{"formula": "Mg2Zn3O5", "sg": "R3m", "case": "S(O) center (site 2 of 5), substitution level 1/15", "xc": "DFT-PBE", "substitution energy [eV]": 2.2}
{"formula": "wurtzite lithium bromide", "sg": "P63mc", "case": "Ag(Li) center, substitution level 1/18", "xc": "DFT-r2SCAN", "substitution energy [eV]": 2.7}
{"formula": "chalcopyrite BeSnAs2", "case": "Si(Sn) center, substitution level 1/8", "xc": "revPBE", "substitution energy [eV]": 0.1}
{"formula": "BaSrF2Cl2", "sg": "Imma", "case": "I(Cl) center (9-fold site), substitution level 1/8", "xc": "MACE-MPA-0 (machine-learned potential)", "substitution energy [eV]": 1.5}
{"formula": "gamma-germanium nitride", "sg": "Fd-3m", "case": "S(N) center, substitution level 1/16", "xc": "DFT (LDA)", "remark": "doubtful: it includes the strain energy of another functional's geometry", "substitution energy [eV]": 2.7}
{"formula": "rock-salt zirconium nitride", "sg": "Fm-3m", "case": "P(N) center, substitution level 1/16", "xc": "DFT-r2SCAN", "substitution energy [eV]": 3.2}
{"formula": "Si2CGe", "sg": "P3m1", "case": "Bi(Ge) center, substitution level 1/9", "xc": "DFT-r2SCAN", "substitution energy [eV]": 3.0}
{"formula": "MgGaAlO4", "sg": "Imma", "case": "Cu(Mg) center, substitution level 1/4", "xc": "SevenNet-l3i5 (machine-learned potential)", "substitution energy [eV]": 5.0}
{"formula": "zinc-blende aluminum phosphide", "sg": "F-43m", "case": "Pb(Al) center, substitution level 1/16", "xc": "PET-OMat-S (machine-learned potential)", "substitution energy [eV]": 2.2}
{"formula": "KNa3In2Al2", "sg": "P-4m2", "case": "Pb(In) center (site 2 of 2), substitution level 1/8", "xc": "PET-OMat-S (machine-learned potential)", "substitution energy [eV]": -0.1}
{"formula": "YScPt2Bi2", "sg": "P-4m2", "case": "Se(Bi) center (site 2 of 2), substitution level 1/8", "xc": "rVV10", "remark": "doubtful: it includes the strain energy of another functional's geometry", "substitution energy [eV]": 0.1}
{"formula": "rock-salt lead telluride", "case": "Bi(Pb) center, substitution level 1/16", "xc": "DFT-PBE", "remark": "doubtful: it includes the strain energy of another functional's geometry", "substitution energy [eV]": 0.8}